First-principles data

## H-covered 4H-SiC(000-1), neutral S atom on C's site, 0.98 nm² cell
HSE06-D3(BJ)//r2SCAN+rVV10 results
remark: r2SCAN+rVV10 missed its lab check; includes a rearrangement of the surface
segregation energy from the fifth atomic layer to the third atomic layer (negative if favourable): -0.26 eV